DFT results

Calculations on the indium silver selenide InAgSe2 [P-421m, #113] (in the YAgSe2 lattice) with GGA-PBEsol yield a C11 of 65.36 GPa, a C12 of 49.63 GPa, a C13 of 42.38 GPa, a C33 of 55.62 GPa and a C44 of -0.97 GPa. Calculations on PbSnO3 [R-3] (on the lattice of CaSnO3) with r²SCAN yield a C11 of 280.1 GPa, a C12 of 184.8 GPa, a C13 of 71.97 GPa, a C33 of -19.18 GPa and a C44 of 39.28 GPa. With LDA, we obtain for the copper arsenide Cu3As [Pm-3m, #221] (remark: doubtful: the cell is unstable against strain in DFT) a C11 of 176.2 GPa, a C12 of 7.33 GPa and a C44 of -6.98 GPa. Calculations on MgCdY6Sn4 [P4/mmm] with MACE-MPA-0 (machine-learned potential) (remark: doubtful: the cell is unstable against strain in DFT) yield a C11 of 37.63 GPa, a C12 of 75.54 GPa, a C13 of 42.11 GPa, a C33 of 60.92 GPa and a C44 of -1.95 GPa. With SevenNet-l3i5 (machine-learned potential), we obtain for the palladium indium tin oxide PdIn2SnO6 [R3, #146] a C11 of 203.0 GPa, a C12 of 148.5 GPa, a C13 of 106.1 GPa, a C33 of 171.6 GPa and a C44 of 7.70 GPa. With GGA-PBEsol, we obtain for TaRh [Pm-3m] (remark: doubtful: the cell is unstable against strain in DFT) a C11 of 135.7 GPa, a C12 of 308.4 GPa and a C44 of 54.12 GPa. With PET-OMat-S (machine-learned potential), we obtain for the Ti-Nb-Pt-Al compound TiNb2Pt4Al [R-3m, #166] (remark: doubtful: the cell is unstable against strain in DFT) a C11 of 268.8 GPa, a C12 of 199.6 GPa, a C13 of 109.7 GPa, a C33 of 317.0 GPa and a C44 of 20.69 GPa. With r²SCAN, we obtain for CsCl-type RhFe (in the RhGa lattice) (remark: doubtful) a C11 of 280.7 GPa.